When a single Fe adatom at a close-packed step on vicinal W(110) is calculated with RPBE (remark: the same calculation in r2SCAN+rVV10 missed its lab check on barriers), the migration barrier on the upper terrace, by hopping is 0.514 eV, the diffusion barrier for hopping along the lower step edge is 0.510 eV, the interlayer hopping barrier Ea, upper step edge → lower terrace is 0.945 eV, the Ehrlich–Schwoebel barrier for hopping (step-descent saddle energy minus terrace saddle energy) is 0.693 eV, the Eex for descent of the step (from the upper edge) is 1.423 eV and the Ehrlich–Schwoebel barrier for exchange (step-descent saddle energy minus terrace saddle energy) is 1.171 eV.
We ran RPBE on rescaled rev-vdW-DF2 geometries on interstitial O in the subsurface region of the Mo/Si-terminated tetragonal MoSi2(110) surface (adsorbate density 9.3 O nm⁻² (5/cell), lowest-energy subsurface position of the weakest-bound atom for depths down to 2.15 Å, remaining adsorbates on the surface) (remark: the same calculation in rev-vdW-DF2 missed its lab check on pure metals; metastable, as a structure with a displaced host atom lies lower) and found that its ΔE relative to on-surface O is 0.99 eV.